Calculated properties

Ge3Si3C4 in R3m
functional: r2SCAN
volume per atom: 13.3 Å³ per atom

CaNiSi2 in P63/mmc, +2% uniaxial strain along [0001]
functional: HSE06
density of electronic states g(E) within roughly 0.2 eV on either side of the Fermi level: 0.248 states/eV per atom
E(ε) − E(0): 1.879 meV atom⁻¹
uniaxial stress (tension positive): 1.969 GPa

rubidium lithium zirconium sulfide Rb₂Li₂ZrS₄ in C222, No. 21, C222 configuration, 50% heteroatomic pairs
functional: MACE-MPA-0 (machine-learned potential)
configurational energy relative to the ordered C222 structure containing 100% unlike pairs: -6.653 meV atom⁻¹

calcium magnesium silicide Ca₃MgSi₆ in Pm, No. 6
functional: rSCAN
remark: doubtful: it includes the strain energy of another functional's geometry
E_f: -0.12 eV/atom

iron aluminum silicide Fe₃Al₂Si in P3̄m1, No. 164, +2% (0001) biaxial strain, out-of-plane dimension fixed
functional: TASK
remark: doubtful: the run may have ended in a false, metastable or unconverged electronic or spin state
magnetization M: 0.92 μ_B/atom

C6H12N2S4 in P-1, at 4 GPa
functional: r2SCAN+D3(BJ)
a: 5.386 Å
b-axis length: 6.298 Å
lattice constant c: 7.241 Å
density: 1.853 g/cm3
average nearest-neighbour interatomic distance: 1.201 Å
min. H–1NN distance: 1.029 Å

sodium chromium hafnium telluride NaCrHfTe₄ in Cm, No. 8
functional: PBEsol
volume per atom: 29.6 Å³ per atom

wurtzite AlP in P6₃mc, No. 186, -0.75% biaxial strain parallel to (0001)
functional: PBEsol
lowest Γ-point phonon frequency excluding acoustic modes (imaginary reported as negative): 97.98 1/cm
one-third of the trace of the high-frequency dielectric tensor: 8.416
zero-frequency electronic refractive index (directional average): 2.901
linear birefringence (e-ray index minus o-ray index): 0.074
experiment: unstrained AlP (F-43m): electronic permittivity 7.56; unstrained AlP (zincblende, F-43m): refractive index 3 (at 500 nm)

yttrium selenide Y₂Se₃ in Ia3̄, No. 206
functional: r2SCAN
volume per atom: 29.1 Å³ per atom

cadmium zinc telluride Cd₂ZnTe₃ in Immm, No. 71
functional: r2SCAN+rVV10
volume per atom: 26.1 Å³ per atom

Au1 C2 Ge1 Hf4 in P6̄m2, No. 187, -1.5% biaxial strain parallel to (0001)
functional: rev-vdW-DF2
computed VBM–CBM gap: 0.00 eV

barium strontium nickel oxide Ba₃SrNi₄O₈ in Imm2, No. 44, -1% axial strain in the [001] direction
functional: PBEsol
E(ε) − E(0): 0.709 meV atom⁻¹
uniaxial stress (tension positive): -1.356 GPa